Simulation summary

Task: estimate the r2SCAN meta-GGA result for NaYbSe₂ in R3̄m.
Answer: minimum ytterbium–selenium bond distance d_min 2.84 Å and minimum sodium–selenium bond distance d_min 3.02 Å

Q: What does r2SCAN meta-GGA give for KBeScS3 in Cmcm?
A: The minimum beryllium–sulfur bond distance d_min is 2.08 Å, the minimum scandium–sulfur bond distance d_min is 2.57 Å and the minimum potassium–sulfur bond distance d_min is 3.22 Å.

Q: What does r²SCAN+rVV10 give for Na2PuBr5 in Cmcm?
A: The minimum plutonium–bromine bond distance d_min is 2.79 Å and the minimum sodium–bromine bond distance d_min is 2.87 Å.

Task: estimate the r2SCAN meta-GGA result for TaNi₃Pd₂ in Cmmm.
Answer: minimum nickel–palladium bond distance d_min 2.59 Å and minimum tantalum–nickel bond distance d_min 2.59 Å

Task: estimate the r²SCAN+rVV10 result for C₁₄H₁₀F₆N₆ in C2/c.
Answer: minimum carbon–hydrogen bond distance d_min 1.08 Å, minimum carbon–nitrogen bond distance d_min 1.32 Å, minimum carbon–fluorine bond distance d_min 1.34 Å and nearest-neighbour spacing d(N–N) 1.36 Å

Task: estimate the r2SCAN meta-GGA result for Pd₂Bi in Cmcm.
Answer: minimum palladium–bismuth bond distance d_min 2.79 Å

Task: estimate the r²SCAN+rVV10 result for NaTlCa₂Cl₆ in R3.
Answer: minimum calcium–chlorine bond distance d_min 2.69 Å, minimum sodium–chlorine bond distance d_min 2.84 Å and minimum thallium–chlorine bond distance d_min 3.08 Å

Q: What does r2SCAN meta-GGA give for Cu₅Si₂ in Cmcm?
A: The minimum copper–silicon bond distance d_min is 2.32 Å.

Task: estimate the r²SCAN+U+rVV10 result for CsNpVCl₆ in P312.
Answer: minimum vanadium–chlorine bond distance d_min 2.51 Å, minimum neptunium–chlorine bond distance d_min 2.74 Å and minimum cesium–chlorine bond distance d_min 3.43 Å

Task: estimate the r2SCAN meta-GGA result for PuSF in P4/nmm.
Answer: minimum plutonium–fluorine bond distance d_min 2.54 Å and minimum plutonium–sulfur bond distance d_min 2.86 Å

Q: What does r2SCAN meta-GGA give for LaYPdCu in F4̄3m?
A: The minimum lanthanum–copper bond distance d_min is 3.10 Å, the minimum lanthanum–palladium bond distance d_min is 3.10 Å and the minimum yttrium–palladium bond distance d_min is 3.10 Å.

Q: What does r2SCAN meta-GGA give for Zr4FePt in P4/mcc?
A: The nearest-neighbour spacing d(Fe–Fe) is 2.74 Å, the nearest-neighbour spacing d(Pt–Pt) is 2.74 Å and the minimum zirconium–iron bond distance d_min is 2.76 Å.

Q: What does r2SCAN meta-GGA give for Yb₄OCl₆ in P6₃mc?
A: The minimum ytterbium–oxygen bond distance d_min is 2.22 Å and the minimum ytterbium–chlorine bond distance d_min is 2.80 Å.

Q: What does r²SCAN+rVV10 give for C₁₄H₁₈HgI₂N₂ in P1̄?
A: The minimum hydrogen–carbon bond distance d_min is 1.09 Å, the minimum nitrogen–carbon bond distance d_min is 1.33 Å, the nearest-neighbour spacing d(C–C) is 1.39 Å, the minimum nitrogen–mercury bond distance d_min is 2.40 Å and the minimum mercury–iodine bond distance d_min is 2.67 Å.

Task: estimate the r2SCAN meta-GGA result for Ge₃Si₂O(PO₄)₆ in P3̄1c.
Answer: minimum phosphorus–oxygen bond distance d_min 1.51 Å, minimum silicon–oxygen bond distance d_min 1.60 Å and minimum germanium–oxygen bond distance d_min 1.86 Å

Task: estimate the r2SCAN meta-GGA result for Mg₈PtAg₂ in C2/m.
Answer: minimum magnesium–platinum bond distance d_min 2.66 Å and minimum magnesium–silver bond distance d_min 2.81 Å

Task: estimate the r2SCAN meta-GGA result for Ti4MoPd in P4/mmm.
Answer: minimum titanium–molybdenum bond distance d_min 2.70 Å and minimum titanium–palladium bond distance d_min 2.74 Å

Q: What does r2SCAN meta-GGA give for Rh₄Pt₂Sn₂B in I4/mmm?
A: The minimum rhodium–boron bond distance d_min is 2.06 Å, the minimum platinum–boron bond distance d_min is 2.08 Å and the minimum rhodium–tin bond distance d_min is 2.85 Å.

Q: What does r2SCAN meta-GGA give for ZrPtCuSi₂ in I4̄m2?
A: The nearest-neighbour spacing d(Si–Si) is 2.28 Å, the minimum copper–silicon bond distance d_min is 2.39 Å, the minimum platinum–silicon bond distance d_min is 2.39 Å and the minimum zirconium–silicon bond distance d_min is 2.95 Å.

Q: What does r2SCAN meta-GGA give for YSc₂Rh₄Zn in R3̄m?
A: The minimum scandium–rhodium bond distance d_min is 2.57 Å, the minimum rhodium–zinc bond distance d_min is 2.68 Å and the minimum yttrium–rhodium bond distance d_min is 2.81 Å.

Q: What does r²SCAN+rVV10 give for C13H10F3N3O2 in P-1?
A: The nearest-neighbour spacing d(C–C) is 1.37 Å.

Task: estimate the r²SCAN+U+rVV10 result for Cs₃NaCr₂Cl₉ in P3̄m1.
Answer: minimum chromium–chlorine bond distance d_min 2.38 Å, minimum sodium–chlorine bond distance d_min 2.72 Å and minimum cesium–chlorine bond distance d_min 3.53 Å

Task: estimate the r2SCAN meta-GGA result for Ce₂Re₃Si₅ in P4/mnc.
Answer: minimum rhenium–silicon bond distance d_min 2.48 Å and minimum cerium–silicon bond distance d_min 2.90 Å

Q: What does r²SCAN+U+rVV10 give for Tl2CrCl3F in Cmmm?
A: The minimum chromium–fluorine bond distance d_min is 1.96 Å, the minimum chromium–chlorine bond distance d_min is 2.50 Å and the minimum thallium–chlorine bond distance d_min is 3.15 Å.

Q: What does r²SCAN+U give for Tl₂ZnMnF₆ in Fm3̄m?
A: The minimum zinc–fluorine bond distance d_min is 2.05 Å, the minimum manganese–fluorine bond distance d_min is 2.13 Å and the minimum thallium–fluorine bond distance d_min is 2.96 Å.

Q: What does r²SCAN+rVV10 give for Cs₂Pt₃NpS₆ in Fmmm?
A: The minimum platinum–sulfur bond distance d_min is 2.34 Å, the minimum neptunium–sulfur bond distance d_min is 2.72 Å and the minimum cesium–sulfur bond distance d_min is 3.36 Å.

Q: What does r2SCAN meta-GGA give for Sr₂IrPtGa₄ in Amm2?
A: The minimum iridium–gallium bond distance d_min is 2.55 Å, the minimum platinum–gallium bond distance d_min is 2.59 Å, the minimum strontium–iridium bond distance d_min is 3.06 Å and the minimum strontium–platinum bond distance d_min is 3.07 Å.

Task: estimate the r²SCAN+U+rVV10 result for MnFe₂I₆Br₂ in P3̄.
Answer: minimum iron–bromine bond distance d_min 2.29 Å, minimum iron–iodine bond distance d_min 2.59 Å and minimum manganese–iodine bond distance d_min 2.89 Å

Q: What does r2SCAN meta-GGA give for LaMnN₃ in C2/m?
A: The nearest-neighbour spacing d(N–N) is 1.25 Å, the minimum manganese–nitrogen bond distance d_min is 1.87 Å and the minimum lanthanum–nitrogen bond distance d_min is 2.51 Å.

Q: What does r2SCAN meta-GGA give for Mo₄Cr₂Al₃C₃ in C2/c?
A: The minimum chromium–carbon bond distance d_min is 2.05 Å, the minimum molybdenum–carbon bond distance d_min is 2.08 Å and the minimum chromium–aluminum bond distance d_min is 2.73 Å.

Q: What does r2SCAN meta-GGA give for LaRhZnGe₂ in I4̄m2?
A: The minimum rhodium–germanium bond distance d_min is 2.52 Å, the minimum zinc–germanium bond distance d_min is 2.52 Å and the minimum lanthanum–germanium bond distance d_min is 3.25 Å.

Task: estimate the r2SCAN meta-GGA result for Zr₂NiZn in P4/mmm.
Answer: minimum zirconium–nickel bond distance d_min 2.78 Å and minimum zirconium–zinc bond distance d_min 2.87 Å